DFT results

hydroxylated (101) face of α-cristobalite SiO2 with 4.9 OH nm⁻² present as single silanols, band of the bend of CH bonded to two C and Hf (mixed with the C-C stretch of CH bonded to two C and Hf; the 3rd highest in wavenumber of 5 such; 2 modes per cell) at the reacting site before the step O-Hf(C5H5)(OH)2* + H2O → O-Hf(OH)3* + CpH (earlier: HfCp(NMe2)3 binds at O-H and loses NMe2 as HNMe2, then H2O replaces the grafted group's NMe2 with OH, releasing HNMe2 (twice)), cell area 1.6 nm² by DFT-PBEsol (remark: such values missed their lab check in r2SCAN+rVV10) => harmonic wavenumber (intensity-weighted mean) 1005 cm-1